Computed values

Within GGA-PBEsol, the (0001) surface of Pd3AuSn2Sb6 (space group R-3) (3.8 Å film) is found to have a density of states within about 0.2 eV of the Fermi level of 0.450 states/eV per atom.

Within GGA-PBEsol, a neutral Au_Nb center in NbAuAl (space group P-6m2) (36-atom cell, from the pure elements) is found to have a formation energy of 0.03 eV.

Within GGA-PBEsol, a (100) slab of Ta3Al2 (space group P4/mbm) (13.8 Å film) is found to have a surface energy of 2.86 J/m2.

A Zr_Ti center in TiCuAl4 (space group I4/mmm) (1 in 4) was studied in GGA-PBEsol, where its density of states within about 0.4 eV of the Fermi level equals 0.829 states/eV per atom.

A neutral V_Li center in LiMnAsO5 (space group P-1) (32-atom cell) was studied in HSE (remark: doubtful: a reported test of magnetic order or of stability may not show what is said of it), where its net spin moment of the cell equals 1 μB.

Within HISS, Ti2V2GaS8 (space group Imm2) (remark: doubtful) is found to have a computed band gap of 0.86 eV.

Within PBEsol+DMFT, BaCu2O3 (space group P2/m) is found to have a largest lasting moment of a d shell in the paramagnet of 0.790 μB and a largest instantaneous moment of a d shell of 0.920 μB.

Within r²SCAN, ordered LaP0.2As0.8 (space group Immm) is found to have a shear modulus (Hill average) of 44.42 GPa, a Young's modulus (Hill average) of 110.2 GPa, a Poisson's ratio (Hill average) of 0.241, a longitudinal speed of sound in a polycrystal of 4.742 km/s, a transverse speed of sound in a polycrystal of 2.771 km/s and an elastic Debye temperature of 296.3 K.

Within HSE, VZrCN (space group R-3m) is found to have a density of states within about 0.4 eV of the Fermi level of 0.353 states/eV per atom.

A neutral Cu_Hf center in Hf3RhCoCuAl3 (space group P-6) (27-atom cell, from the pure elements) was studied in r²SCAN, where its formation energy equals 2.29 eV.

A (100) slab of ordered Cd0.2Hg0.8Se0.6Te0.4 (space group Imm2) (4.5 Å film) was studied in GGA-PBEsol, where its electron affinity equals 4.11 eV.

Within BEEF-vdW, Y4CoAg (space group C2/c) (remark: doubtful: it includes the strain energy of another functional's geometry) is found to have a formation energy of -0.15 eV/atom.

A Ge_B center in BaScB2O6 (space group R-3) (1 in 8) was studied in v2-sregTM, where its density of states within about 0.4 eV of the Fermi level equals 0.406 states/eV per atom.

Within PBEsol+D3(BJ), a S_Te center in Na3TeF (space group Pm-3m) (1 in 8) is found to have a substitution energy of -0.45 eV.

Within LDA, MgTiGa2 (space group P4/mmm) is found to have a density of states within about 0.4 eV of the Fermi level of 0.437 states/eV per atom.

A (100) slab of LaAuZn2Ge (space group I4mm) (4.2 Å film) was studied in HSE, where its work function equals 3.89 eV.